the gas-phase reaction Ta(NEt2)5 → Ta(NHEt)(NEt2)4 + C2H4
functional: ωB97M(2)//PBE0-D3(BJ)
remark: not checked against measurements
reaction enthalpy ΔH_r at T = 298 K: 68.0 kJ/mol

bare Pt(111), one impact of a neutral 14.3 eV Xe atom, incident at 45° from the normal, on a line that passes 0.88 Å from Pt at the top and 1.29 Å from Pt at the top, slab at 0 K, depths below the host's highest atom, negative above it
functional: r2SCAN molecular dynamics
remark: one trajectory, not a mean
rise in potential energy 295.7 fs into the simulation: 3.92 eV

gas-phase dissociative electron attachment e⁻ + HfMe3 → HfMe2 + CH3⁻
functional: r2SCAN-D4//ωB97X-D3(BJ)
remark: not checked against measurements; the spin-orbit correction may lower a closed shell slightly too much
thermochemical threshold E_th(0 K): 3.24 eV

an isolated pair of neutral Cs and Hg atoms, lowest electronic state found, classical scattering by the repulsive part of the potential, by centre-of-mass energy
functional: scalar-relativistic ωB97M-V
remark: not checked against measurements
σ_MT(E = 100 eV): 6.14 Å²
σ_MT(E = 300 eV): 4.00 Å²
σ_MT(E = 1000 eV): 2.34 Å²
σ_MT(E = 3000 eV): 1.30 Å²

amorphous form of Ga2O3, Ga atom (bonded to 4 O; to 5 O without the defect; 3.81 Å from the defect) at an O vacancy (charge 0; the missing O was bonded to 3 Ga; nearest metals Ga at 1.6 Å, Ga at 1.6 Å, Ga at 3.0 Å, Ga at 3.1 Å and Ga at 3.8 Å)
functional: LAK on r2SCAN geometries
remark: such values missed their lab check; a learned potential made the glass
quadrupole interaction constant C_Q of the ⁷¹Ga nucleus: -25.7 MHz

bare W(110), reaction MoCl5 → MoCl4* + Cl* at a full inhibitor layer of 2,2,6,6-tetramethyl-3,5-heptanedione (enol) (bound by Hthd → C11H19O2* + ½ H2; 1.3 per nm²), 1.48 nm² cell
functional: rev-vdW-DF2//r2SCAN+rVV10
remark: not checked against measurements; other bonds change too
energy change of reaction from isolated reactants to adsorbed products: -4.50 eV

isolated neutral As–Nb atom pair, lowest electronic state found, spin-unrestricted
functional: scalar-relativistic r2SCAN
⟨S²⟩ at 0.7 Å: 0.00
⟨S²⟩ at 0.8 Å: 0.00
⟨S²⟩ at 0.9 Å: 0.00
⟨S²⟩ at 1 Å: 0.00
⟨S²⟩ at 1.1 Å: 2.00
⟨S²⟩ at 1.2 Å: 2.00

isolated neutral Xe–Ba atom pair, lowest electronic state found, head-on collision, by centre-of-mass energy
functional: scalar-relativistic Hartree-Fock
remark: not checked against measurements
distance of closest approach at 1 eV: 3.086 angstrom
distance of closest approach at 3 eV: 2.636 angstrom
distance of closest approach at 10 eV: 2.201 angstrom
distance of closest approach at 30 eV: 1.819 angstrom
distance of closest approach at 100 eV: 1.403 angstrom
distance of closest approach at 300 eV: 1.058 angstrom